Computed values

When a Cl atom (in Cl3Ge; bonded to Ge) of reacted GeCl4 (split into Cl3Ge (on Hf and O) and Cl (on Hf)) on monoclinic HfO2(-111) hydroxylated to 2.3 bridged and 2.3 terminal OH groups/nm² (0.76 nm⁻² coverage) is calculated with HSE06 ΔSCF on r2SCAN+rVV10 geometries (remark: its lab check passed, but had no case like this; other products may be lower), the binding energy E_b of the chlorine 2p3/2 level with respect to the vacuum level of the surface without adsorbates (calibrated to one measured line) is 203.67 eV.